Simulation summary

[HSE06] Mg3CdS3Se (Pmmm): me* = 0.28 m_e
[PBEsol] (110)-oriented Al3Sc2La surface (P4/mmm, No. 123), 12.2 Å thick film: specific surface energy = 1.25 J/m2
[DD-RSH-CAM] Ta2FeS6 (Cm, No. 8): calculated band-gap energy = 2.03 eV
[rev-vdW-DF2] SnCoMn2 (F-43m, No. 216), Fe-for-Sn substitution (Fe_Sn), doped with 25% iron: electronic density of states near the Fermi level (within about 0.4 eV) = 0.772 states/eV per atom, spin polarization near EF = 42.74 %, total magnetic moment per cell = 16.05 μ_B, highest spin moment of any atom = 3.214 μ_B
[PBEsol+DMFT] Ti3Zr3Sc2P4 (Pmm2, No. 25): largest persistent d-electron local moment in the paramagnet = 0.251 μ_B, maximum instantaneous local moment of a d shell = 1.659 μ_B, quasiparticle mass renormalization = 1.113
[BEEF-vdW] Al2Ti (I4_1/amd, No. 141), Pd-for-Ti substitution (Pd_Ti), on 1 of 8 sublattice sites: substitution energy = 0.15 eV
[r2SCAN+rVV10] Pt3TeS4Se, neutral Se on the S site (Se_S) (site 2 of 2) in a sheet, 36 atoms per supercell: calculated maximum bandgap in the neighbourhood of the Fermi energy = 1.645 eV, calculated energy of the lowest unoccupied state relative to the highest occupied state = 1.645 eV
[optB86b-vdW] AgPS4 (P-1): calculated maximum bandgap in the neighbourhood of the Fermi energy = 0.531 eV, calculated energy of the lowest unoccupied state relative to the highest occupied state = 0.531 eV